trigonal SbSe in P-3m1 / PET-OMat-S+D3(BJ) (machine-learned potential) / lowest zone-centre optic mode frequency (negative when imaginary): 20.01 1/cm
YNi2GeP in I4mm / PET-OMat-S (machine-learned potential) / lowest zone-centre optic mode frequency (negative when imaginary): 94.91 1/cm
cubic Cu<sub>2</sub>ZrY in Fm-3m / SevenNet-l3i5 (machine-learned potential) / lowest zone-centre optic mode frequency (negative when imaginary): 67.20 1/cm
cubic NiTa<sub>3</sub> in Pm-3n / HSE06 / lowest zone-centre optic mode frequency (negative when imaginary): 89.47 1/cm
monoclinic GaCsSe<sub>2</sub> in C2/c, at 1 gigapascals / r2SCAN / lowest zone-centre optic mode frequency (negative when imaginary): 31.44 1/cm / average ε<sub>∞</sub>: 4.225 / n<sub>∞</sub> (orientational average): 2.055
MgAlGaSnAs4 in I-4, at 1 GPa / HSE06 / lowest zone-centre optic mode frequency (negative when imaginary): 74.95 1/cm
Ga3N2P in I-4m2 / PBEsol / lowest zone-centre optic mode frequency (negative when imaginary): 112.2 1/cm
NaCuS in P-6m2 / PET-OMat-S (machine-learned potential) / lowest zone-centre optic mode frequency (negative when imaginary): 136.8 1/cm
rhombohedral scandium(III) iodide (ScI<sub>3</sub>) in R-3 / r2SCAN+D3(BJ) / lowest zone-centre optic mode frequency (negative when imaginary): 44.82 1/cm
wurtzite cadmium(II) selenide in P6<sub>3</sub>mc, at 4 gigapascals / PBEsol / lowest zone-centre optic mode frequency (negative when imaginary): 22.61 1/cm
CsRbThSrS4 in P2/m / PBEsol / lowest zone-centre optic mode frequency (negative when imaginary): 49.17 1/cm / average ε<sub>∞</sub>: 4.593 / n<sub>∞</sub> (orientational average): 2.143
CuAgHgSnS4 in I-4, +1.5% biaxial strain in the (001) plane / PET-MAD-S 1.6 (machine-learned potential) / lowest zone-centre optic mode frequency (negative when imaginary): 36.58 1/cm
rhombohedral Ba<sub>4</sub>N<sub>2</sub>FCl in R-3m / HSE06 / lowest zone-centre optic mode frequency (negative when imaginary): 25.32 1/cm
tetragonal Zn<sub>2</sub>AuRu in P4/mmm / LDA / lowest zone-centre optic mode frequency (negative when imaginary): 107.0 1/cm
Mn2FeAl in F-43m / r2SCAN (remark: doubtful: the result may have an error that comes from the set-up or the analysis) / lowest zone-centre optic mode frequency (negative when imaginary): 30.00 1/cm
Sr2Ag in Pnnm, at 1 GPa / AM05 / lowest zone-centre optic mode frequency (negative when imaginary): 28.39 1/cm
tetragonal RuTiSr<sub>2</sub>O<sub>6</sub> in I4/m, at 10 gigapascals / r2SCAN / lowest zone-centre optic mode frequency (negative when imaginary): 45.43 1/cm
rhombohedral PbRh<sub>5</sub> in R32 / PBEsol / lowest zone-centre optic mode frequency (negative when imaginary): 50.98 1/cm
orthorhombic Pt<sub>2</sub>Zr in Immm, keeping the NbPt<sub>2</sub> lattice / HSEsol / lowest zone-centre optic mode frequency (negative when imaginary): 106.8 1/cm
orthorhombic Ni<sub>8</sub>V<sub>3</sub>Nb in Immm, ε<sub>biax</sub> = +1% in the (001) plane, all other strains zero / r2SCAN / lowest zone-centre optic mode frequency (negative when imaginary): -68.88 1/cm
rhombohedral Cd<sub>4</sub>SSe<sub>2</sub>Te in R3m, -2% biaxial strain parallel to (10-10) / Stillinger-Weber (force field) / lowest zone-centre optic mode frequency (negative when imaginary): 44.83 1/cm
triclinic magnesium pyrovanadate, uniaxially strained by +1.6% along [100], zero transverse strain / r2SCAN / lowest zone-centre optic mode frequency (negative when imaginary): 64.74 1/cm / average ε<sub>∞</sub>: 3.744 / n<sub>∞</sub> (orientational average): 1.935
orthorhombic SnSi<sub>3</sub> in Imm2, +1.6% [001] uniaxial strain / CHGNet 0.3.0 (machine-learned potential) / lowest zone-centre optic mode frequency (negative when imaginary): 33.06 1/cm
AlInWO6 in P312, trigonal, (10-10) plane strained biaxially by +2%, remaining dimensions unchanged / r2SCAN / lowest zone-centre optic mode frequency (negative when imaginary): 116.1 1/cm / average ε<sub>∞</sub>: 5.340 / n<sub>∞</sub> (orientational average): 2.311